Within r2SCAN, a Zn atom (bonded to 4 O; to 3 O without the defect; 3.87 Å from the defect) at an O vacancy with one H 3.8 Å away (charge -1; as H on metal; the missing O was bonded to 1 In, 1 Ga and 2 Zn; the metals nearest to the vacant site are Zn at 1.6 Å, In at 1.6 Å, Zn at 2.1 Å, Zn at 2.4 Å and Ga at 2.9 Å) in a-InGaZnO (In:Ga:Zn = 1:1:4) (remark: not checked against measurements; a learned potential made the glass; it may ionize in a larger cell; metals trap two of the electrons, and in HSE06 such forms are almost never as stable as charge +1; without the cell's charged background, about 0.2 eV higher per unit of positive charge; with the core hole its sign may differ) is found to have an initial-state Zn 1s core-level shift (CLS) from the mean Zn binding energy in the defect-free film of 0.31 eV and an initial-state ΔBE(Zn 1s) vs. the same atom without the defect of -0.39 eV.
Within r2SCAN, a Zn atom (bonded to 5 O; 3.87 Å from the defect) at an O vacancy (charge 0; the missing O was bonded to 4 Zn; nearest metals Zn at 1.6 Å, Zn at 1.7 Å, Zn at 1.8 Å, Zn at 2.0 Å and Zn at 3.4 Å) in In-Zn-O in the amorphous phase (In:Zn at. ratio 1:5) (remark: not checked against measurements; a learned potential made the glass; with the core hole its sign may differ) is found to have an initial-state Zn 1s core-level shift (CLS) from the mean Zn binding energy in the defect-free film of -0.67 eV and an initial-state ΔBE(Zn 1s) vs. the same atom without the defect of -0.16 eV.
A Zn atom (bonded to 5 O; 3.62 Å from the defect) at an O vacancy holding one H (charge -1; as H on metal; the missing O was bonded to 2 Ga and 1 Zn; nearest metals Ga at 1.4 Å, Zn at 1.8 Å, Ga at 2.2 Å, Ga at 3.1 Å and Ga at 3.2 Å) in Ga-Zn-O in the amorphous phase (Ga:Zn at. ratio 2:1) was studied in r2SCAN (remark: not checked against measurements; a learned potential made the glass; metals trap two of the electrons; without the cell's charged background, about 0.2 eV higher per unit of positive charge; with the core hole its sign may differ), where its initial-state Zn 1s core-level shift (CLS) from the mean Zn binding energy in the defect-free film equals 0.35 eV and its initial-state ΔBE(Zn 1s) vs. the same atom without the defect equals 0.08 eV.
A Zn atom (bonded to 4 O; 3.98 Å from the defect) (the higher in shift of 2 such) at an O vacancy (charge +2; the missing O was bonded to 3 In and 1 Zn; nearest metals In at 2.2 Å, Zn at 2.4 Å, In at 2.4 Å, In at 2.5 Å and Zn at 2.8 Å) in a-InGaZnO (In:Ga:Zn = 2:1:3) was studied in r2SCAN (remark: not checked against measurements; a learned potential made the glass; without the cell's charged background, about 0.2 eV higher per unit of positive charge; with the core hole its sign may differ), where its initial-state Zn 1s core-level shift (CLS) from the mean Zn binding energy in the defect-free film equals 0.52 eV and its initial-state ΔBE(Zn 1s) vs. the same atom without the defect equals -0.07 eV.